First-principles data

Task: estimate the r²SCAN result for the carbon interstitial (C_i) in the vicinity of the SiO2–4H-SiC(11-20) interface (within the a-SiO2 film, 2.5 Å away from interface no. 2, (2 O, 1 Si)-coordinated at net charge +2, (2 O, 1 Si)-coordinated at net charge -2) (remark: one site in one model; includes a wider rearrangement of the stack; its rebonding leaves an atom further out short of a bond; the same calculation in HSE06 missed its lab check).
Answer: defect level (0/-1) above E_V of 4H-SiC 2.28 eV